According to DFT-r2SCAN, V_O filled by one H in low-density amorphous InGaZnO4 (mass density 5.24 g/cm³) (charge: 0, H–Ga bond: 1.61 Å, nearest O to H: 2.77 Å) (remark: a learned potential made the glass) has a Q_B(H) of -0.49 e.

At the LC-ωPBE-D3(BJ)/SMD//B3LYP-D4 level, Si-Ge bond breaking by NH3(aq) in SiGe modeled as a Si(GeH3)(OH)2-GeH3 cluster (3 extra explicit H2O, [etchant] = 1 M, associative pathway) (remark: this method missed its lab check) shows a reactant-complex free energy at 25 °C, referenced to the free reactants of 21.5 kJ mol⁻¹, a Gibbs free energy of the first transition state (Si-N bond formation) relative to the separated reactants at 25 °C of 50.4 kJ mol⁻¹, a free-energy difference at 25 °C (first intermediate, an adduct, minus separated reactants) of 46.1 kJ mol⁻¹, a Gibbs free energy change at 25 °C from the separated reactants to the second intermediate, with the bond broken and a new group bonded to the central atom of 86.8 kJ mol⁻¹, a relative Gibbs energy of the third transition state (hydrogen transfer, 25 °C, separated reactants = 0) of 84.3 kJ mol⁻¹ and a G(product complex) − G(separated reactants) at 25 °C of -28.3 kJ mol⁻¹.

According to B2GP-PLYP-D3(BJ)//ωB97X-D3(BJ), the gas-phase dissociative ionization e⁻ + SnF4(SMe2) → SnF4⁺ + Me2S + 2 e⁻ (remark: not checked against measurements) has a 0 K thermochemical limit for the reaction of 15.27 eV.

According to rev-vdW-DF2, the N_Cl substitutional defect in freestanding single-layer β-ZrNCl (remark: such values missed their lab check) has an E(+2/+1) - E_VBM of -0.24 eV, an E_CBM - E(+2/+1) of 2.15 eV, a Fermi-level position of the +2/+1 charge-state transition, with the vacuum level as zero of -7.12 eV, an E(+1/0) - E_VBM of 0.68 eV, an E_CBM - E(+1/0) of 1.23 eV and a Fermi-level position of the +1/0 charge-state transition, with the vacuum level as zero of -6.20 eV.